First-principles data

compound	system	functional	remark	result
model 2 HfO₂/SiO₂/Si(001) heterostructure	O atom (bonded to 2 Si at 1.63 to 1.64 Å with an angle of 151°; 2.0 Å from the defect's centre; 0.1 Å into the Si from the Si/SiO2 interface at the channel's lower face) at a Si dangling bond (backed by two Si and one O) with added F (charge 0; at the Si/SiO2 interface at the channel's lower face) in a stack	r2SCAN ΔSCF on HSE06 geometries	atoms' shifts narrowly missed their lab check; one small model of the interface; includes this model's interface dipole	shift in the oxygen 1s binding energy from its average in the interior of the amorphous SiO₂ on the channel's upper face in the structure without the defect -1.25 eV
polar o-phase (Pca21) Hf₀.₅Zr₀.₅O₂(001) with RuAl(110) top and bottom contacts shorted together	8 cation planes thick, ordered alloy, CsCl-type RuAl strained to fit the film, abrupt single-domain model, polarization counted from cubic fluorite, with 1/2 O added and 1/2 H added for each outermost cation at its top interface, polarized toward the top interface	PBEsol on r2SCAN+rVV10 geometries	not checked against measurements	change in the top electron barrier on going from the stoichiometric to the off-stoichiometric interface 0.19 eV